Within optB88-vdW//rev-vdW-DF2, CoCl2* dissociation to CoCl* + Cl* on the Co/Si termination of CoSi(100), Cl-precovered at 8.5 nm⁻² (cell cross-section 1.17 nm^2) (remark: the same calculation in rev-vdW-DF2 missed its lab check on clean surfaces' barriers; the barrier may be too high, as the path starts above the reactants' lowest state; the surface itself rearranges; the layer rearranges into a higher form than its reference, and a lower one may exist; only an estimate, as no saddle converged) is found to have a transition-state energy relative to that on the clean surface, both referenced to the gas phase of 3.52 eV. Within TASK, V_Si near the interface of HfO2/SiO2 on Si(110) (6.5 Å into the Si from interface 4, the lower (110) face of Si against SiO2, at a site bonded to 4 Si) (remark: one site in one model; one charge is only metastable; a nearby site is lower; a lower state of another sort isn't counted; the same calculation in HSE06 missed its lab check) is found to have an E_t − E_v (+2/+1), Si of -0.47 eV and an E_t − E_v (+1/0), Si of -0.21 eV.